{"compound": "alpha-quartz GeO₂", "space_group": "P3₁21, No. 152", "system": "O-site F", "method": "DFT (r2SCAN)", "distance between F and its nearest neighbor Ge in the -1 charge state [angstrom]": 1.90, "Δr(F) from the lattice site, q = -1 [angstrom]": 1.39}